Simulation summary

Within r2SCAN meta-GGA, CaSb2O6 (C2/m) is found to have a highest zone-centre vibration of the computed cell of 785.2 cm⁻¹. Within rMS-RPBEl, Ti6AgSb2 (P-62m) is found to have a volume of 18.5 Å³/atom.